Calculated properties

With DFT (r2SCAN), we obtain for Bi2O5 [C2/c] an incompressibility of 104 GPa.
With DFT (r2SCAN), we obtain for K15NaZn8Ge8O31(O2) [#1] a volume of 15.0 A^3/atom.
With hybrid DFT (HSE06), we obtain for Cu3N [Pm-3m] a total magnetic moment per atom of 0.00 Bohr magnetons per atom.
With r2SCANh, we obtain for Ag14BiIn7Ga6O28 [#147] a theoretical energy band gap of 1.68 eV.